When a metal with a share of the trapped electrons at an O vacancy holding one H (charge -1; with two electrons trapped on metals) in amorphous InGaZnO4 generated with a cooling rate of 3 K/ps is calculated with r2SCAN meta-GGA (remark: such values missed their lab check, which had only other elements; a learned potential made the glass; some sites may ionize in a larger cell; some sites include a lasting rearrangement of the glass; most sites are probably less stable than at charge +1), the mean magnitude of the ¹¹⁵In quadrupolar coupling constant C_Q over the 4 sites coordinated by 5 O is 189 MHz.
We ran PW6B95-D3(BJ)//ωB97X-D3(BJ) on the gas-phase ligand exchange MoH2Cp2 + AlI3 → MoHCp2I + AlHI2 (remark: not checked against measurements) and found that its enthalpy of reaction at 298 K is 47.0 kJ/mol.
We ran rev-vdW-DF2 on Al(CH3)Cl adsorbed on Ni(111) (remark: some starts fell apart, so it may be short-lived) and found that its net Bader charge of the adsorbate is 0.64 e, its work function change upon adsorption at one adsorbate per 0.85 nm² is -0.22 eV and its highest adsorbate normal-mode frequency (harmonic approximation) is 3027 cm^-1.
We ran HSE06 hybrid DFT on Si on Te's site in 2H-MoTe2 (P63/mmc) (remark: a lower state may be missing) and found that its E_ZPL (hole capture, initial charge -1) is 1.04 eV, its Franck–Condon shift for hole capture at charge -1 is 0.45 eV, its mean phonon energy of the q → q + 1 hole-capture transition with q = -1 is 21 meV, its S (Huang–Rhys, lower bound) for h⁺ capture at q = -1 is 21.2, its crossing-point barrier for nonradiative multiphonon hole capture by the center in charge state -1 is 0.19 eV and its emission peak energy for radiative hole capture in charge state -1 is 0.59 eV.
When Hf-doped rutile TiO2 (1 Hf replacing Ti in 8 formula units) (monodomain C2/m phase under (001) epitaxial strain of 0%, referred to ideal rutile axes a ≤ b, fixed-strain response at 0 K) is calculated with DFT-LDA (remark: the same calculation in r2SCAN+rVV10 missed its lab check; undoped rutile TiO2 comes out much too soft), the smallest principal component of the static permittivity tensor is 139, the second-largest eigenvalue of the total (electronic + ionic) dielectric tensor is 164 and the largest principal static dielectric constant is 250.
When the gas-phase reaction AlH2(SiH3) → AlH(SiH3) + H is calculated with a collision-limit estimate on ωB97M-V//PBE0-D3(BJ) (remark: not checked against measurements), the upper bound on log10(k∞/s⁻¹) at 200 °C is -22.3, the upper bound on log10(k∞/s⁻¹) at 300 °C is -15.6 and the upper bound on log10(k∞/s⁻¹) at 400 °C is -10.9.
When the gas-phase reaction SeH(OH) → Se + H2O is calculated with transition-state theory on PBE0-D3(BJ) (remark: not checked against measurements; the products need a change of spin), the lg(k∞/s⁻¹) at T = 200 °C is -6.3, the lg(k∞/s⁻¹) at T = 300 °C is -2.9 and the lg(k∞/s⁻¹) at T = 400 °C is -0.5.
When the gas-phase reaction TaCl5(OH2)⁻ → TaCl4(OH2) + Cl⁻ is calculated with ωB97M-V//ωB97X-D3(BJ) (remark: not checked against measurements), the fragmentation energy at 0 K is 2.54 eV.